First-principles data

When Ta2TiSi2C5 (P3m1) is calculated with r²SCAN+SOC, the density of states within about 0.4 eV of the Fermi level is 0.304 states/eV per atom.

We ran PBEsol on the point defect Y_i× in trigonal Y3RhAl3Sn2 (P31m) (supercell of 27 atoms) (remark: doubtful: a label or description may not fit the structure that was computed) and found that its density of states within about 0.4 eV of the Fermi level is 0.500 states/eV per atom.

When the point defect H_i× in trigonal TaNbMo5P7 (P3m1) (supercell of 42 atoms) is calculated with r²SCAN+SOC, the density of states within about 0.4 eV of the Fermi level is 0.406 states/eV per atom.

We ran HSE06 on Pt substituting for Ru in YRuIn3 (Pm-3m) (1 in 6) and found that its density of states within about 0.4 eV of the Fermi level is 0.334 states/eV per atom.